Calculated properties

crystal & space group & case & functional & remark & result \\
\hline
Al$_4$Ca$_3$Sn$_2$ & P31m & As-on-Sn substitution (AsSn), 1 in every 6 substituted & r2SCAN & - & average DOS within approximately ±0.4 eV of the Fermi level 0.318 states/eV per atom \\
CsLiCdTe2 & I-4m2 & - & PBEsol & without LO-TO splitting & ω$_{max}$(Γ) 277 cm-1 \\
Mg5NiZn4 & P4/mmm & - & PBEsol & - & volume per atom 16 Å³ per atom \\
TiNb4Ge3 & I4/mcm & - & PBEsol & without LO-TO splitting & ω$_{max}$(Γ) 353 cm-1 \\
Ga4AlSb5 & I-4m2 & (100) surface, 6.5 Å film & PET-OMAD-S (machine-learned potential) & - & E$_{surf}$ 0.5 J m-2 \\
BaGePd$_3$ & Imma & neutral missing Ge atom (VGe), 30-atom cell, chemical potentials of the pure elements & PBEsol & - & formation enthalpy 2.8 eV \\
Nb$_2$O$_6$V & P4$_2$/mnm & neutral missing O atom (Va$_{\mathrm{O}}$) (site 2 of 2), 36-atom cell, chemical potentials of the pure elements & r2SCAN & not the ground state & formation enthalpy 6.5 eV \\
Si3Ge2Sn & Cm & Mg substituting for Sn (next to 4 Ge), 1 in 6 & r2SCAN & - & a-axis length 17.89 Å; unit-cell parameter b 3.909 Å; cell parameter along the c axis 8.088 Å; average distance from the dopant site to its 4 nearest neighbors 2.552 Å; volumetric strain based on volume per atom -0.589 % \\
MgNY$_3$(10$\bar{1}$0) surface & R$\bar{3}$c & 5.9 Å thick & HSE06 & - & average DOS within approximately ±0.2 eV of the Fermi level 0.667 states/eV per atom \\
CdPb$_2$SnTe$_4$ & P4mm & neutral Sn-on-Pb antisite (SnPb) (site 2 of 2), simulation box of 32 atoms & AM05 & - & average DOS within approximately ±0.4 eV of the Fermi level 0.189 states/eV per atom \\
MgPt2Si2 & C2/m & (010) surface, 6.8 Å film & HSE06 & - & vacuum work function 4.6 eV \\
Hf$_2$Se$_4$Te$_2$Ti & Cm & - & HSE06+D3(BJ) & doubtful: it includes the strain energy of another functional's geometry & E$_f$ -1.2 eV per atom \\
NiAs-type NbS & - & - & HSE12s & - & average DOS within approximately ±0.2 eV of the Fermi level 0.536 states/eV per atom; average electron speed at the Fermi level 6.973 10⁵ m/s \\
Br$_6$K$_2$V(001) surface & C2/m & 17.8 Å thick & r2SCAN+D3(BJ)-ATM & - & maximum local spin moment 1.084 μB \\
SrMgZnGe2 & I-4m2 & (100) surface, 4.4 Å film & HSE06 & - & average DOS within approximately ±0.2 eV of the Fermi level 0.262 states/eV per atom \\
CsAuCdSe2 & C2/m & neutral Se vacancy, 30-atom cell, from the pure elements & HSE06 & doubtful: it includes the strain energy of another functional's geometry & formation enthalpy 1.9 eV \\